Simulation summary

We ran PBE+U on ordered Hf0.25Zr0.25Ti0.5O2 (Imm2) (remark: doubtful: it includes the strain energy of another functional's geometry) and found that its energy of mixing from ZrTiO4 and HfTiO4 in the I41md structure is 0.224 meV/atom.